compound & symmetry & method & remark & total magnetic moment per atom [Bohr magnetons per atom] \\
\hline
MgZnGeO4 & Imma & HSE & - & 0.00 \\
Ba2Li3N4Nb & #9 & HSE & - & 0.00 \\
Al4Ir & #65 & r²SCAN & - & 0.00 \\
Mn2O6Ti & #12 & r²SCAN+U & - & 0.00 \\
CdMo3Se4 & #2 & r²SCAN & - & 0.00 \\
BGe2Os3Sc3 & #174 & r²SCAN & - & 0.00 \\
B9C2N9 & #160 & GGA-PBEsol & - & 0.00 \\
HfLa2O5 & #62 & HSE & - & 0.00 \\
CuN8NbTi6 & #225 & r²SCAN & - & 0.00 \\
Ba3BiN & #166 & r²SCAN+rVV10 & - & 0.00 \\
N7Si2Ti4 & #164 & r²SCAN & - & 0.00 \\
GeISbSn4 & #43 & r²SCANh & - & 0.00 \\
B2C14Ca & #42 & r²SCAN & - & 0.00 \\
C2MgTa & #166 & r²SCAN & - & 0.00 \\
C3CsN3Ru & #160 & r²SCAN+rVV10 & - & 0.00 \\
AgSe & #216 & r²SCAN & - & 0.00 \\
Li3P2Y & #164 & r²SCAN+rVV10 & - & 0.00 \\
Mg5Si3 & P63/mcm & r²SCAN & - & 0.00 \\
FO8ReW2 & #12 & GGA-PBEsol & - & 0.00 \\
AsP & R3m & optB86b-vdW & - & 0.00 \\
CHfPTa & #58 & GGA-PBEsol & - & 0.00 \\
CaIn2S4 & #66 & SCAN & - & 0.00 \\
MgO4Ti2 & #76 & r²SCAN+U & - & 0.00 \\
Dy2O3 & R-3c & r²SCAN & 4f moments left out & 0.00 \\